Q: What does LAK on r2SCAN geometries give for a Ga atom (bonded to 4 O; 2.33 Å from the defect) at an O vacancy (charge +2; the missing O was bonded to 1 Ga and 2 Zn; nearest metals Zn at 2.3 Å, Ga at 2.3 Å, Ga at 3.0 Å, Zn at 3.2 Å and Ga at 3.8 Å) in amorphous InGaZnO4 of low density (5.53 g/cm³) (remark: such values missed their lab check; a learned potential made the glass; includes a lasting rearrangement of the glass)?
A: The quadrupole coupling C_Q of ⁷¹Ga is 29.6 MHz.

Task: estimate the HSE06 on r2SCAN geometries result for a Ga atom (bonded to 4 O; 3.81 Å from the defect) at an O vacancy (charge 0; the missing O was bonded to 2 In, 1 Ga and 1 Zn; nearest metals In at 1.8 Å, In at 1.9 Å, Ga at 2.2 Å, Zn at 2.5 Å and Ga at 3.6 Å) in amorphous phase of In-Ga-Zn-O with 1:3:2 cation stoichiometry (remark: such values missed their lab check; a learned potential made the glass).
Answer: quadrupole coupling C_Q of ⁷¹Ga 9.9 MHz

Q: What does r2SCAN meta-GGA give for a Ga atom (bonded to 5 O at 1.90 to 1.95 Å) in a-InGaO (In:Ga = 1:5) (defect-free quenched configuration #1) (remark: such values missed their lab check; a learned potential made the glass)?
A: The quadrupole coupling C_Q of ⁷¹Ga is 13.7 MHz and the field-gradient asymmetry η is 0.49.

Q: What does r2SCAN meta-GGA give for a Ga atom (bonded to 5 O at 1.86 to 2.00 Å) in amorphous phase of In-Ga-Zn-O with 1:2:1 cation stoichiometry (defect-free quenched configuration #3) (remark: such values missed their lab check; a learned potential made the glass)?
A: The quadrupole coupling C_Q of ⁷¹Ga is 14.2 MHz and the field-gradient asymmetry η is 0.38.

Q: What does r2SCAN meta-GGA give for a Ga atom (bonded to 4 O; 3.79 Å from the defect) at interstitial H (charge +1; as a hydroxyl; nearest metals In at 2.6 Å, In at 2.6 Å, In at 2.7 Å, In at 2.8 Å and Zn at 3.5 Å) in amorphous In-Ga-Zn oxide (In:Ga:Zn = 5:1:6) (remark: such values missed their lab check; a learned potential made the glass; includes a lasting rearrangement of the glass)?
A: The quadrupole coupling C_Q of ⁷¹Ga is 12.6 MHz and the field-gradient asymmetry η is 0.80.

Q: What does r2SCAN meta-GGA give for a Ga atom (with a share of the trapped electrons; neighbours O at 1.85, 1.88 and 1.91 Å; nearest metal Zn at 2.72 Å; 1.71 Å from the defect) at an O vacancy (charge 0; the missing O was bonded to 1 In, 1 Ga and 2 Zn; nearest metals Ga at 1.7 Å, Zn at 1.8 Å, Zn at 1.9 Å, In at 2.6 Å and Ga at 3.3 Å) in amorphous phase of In-Ga-Zn-O with 3:1:2 cation stoichiometry (remark: such values missed their lab check; a learned potential made the glass)?
A: The quadrupole coupling C_Q of ⁷¹Ga is 10.8 MHz and the field-gradient asymmetry η is 0.46.

Q: What does HSE06 on r2SCAN geometries give for a Ga atom (bonded to 5 O; to 4 O without the defect; 2.53 Å from the defect) at interstitial H (charge -1; as a hydroxyl; nearest metals Ga at 2.4 Å, Ga at 2.5 Å, Ga at 2.5 Å, Ga at 2.6 Å and Ga at 2.7 Å) in amorphous Ga2O3 (remark: such values missed their lab check; a learned potential made the glass; metals trap two of the electrons, and in HSE06 such forms are almost never as stable as charge +1; includes a lasting rearrangement of the glass)?
A: The quadrupole coupling C_Q of ⁷¹Ga is 13.4 MHz.

Task: estimate the r2SCAN meta-GGA result for a Ga atom (bonded to 4 O; 3.22 Å from the defect) at an O vacancy holding one H (charge -1; as H on metal; the missing O was bonded to 1 In and 2 Ga; nearest metals Ga at 1.7 Å, In at 1.8 Å, Ga at 2.3 Å, Ga at 3.2 Å and Ga at 3.3 Å) in amorphous phase of In-Ga-Zn-O with 1:4:1 cation stoichiometry (remark: such values missed their lab check; a learned potential made the glass; metals trap two of the electrons, and in HSE06 such forms are almost never as stable as charge +1).
Answer: quadrupole coupling C_Q of ⁷¹Ga -13.0 MHz and field-gradient asymmetry η 0.45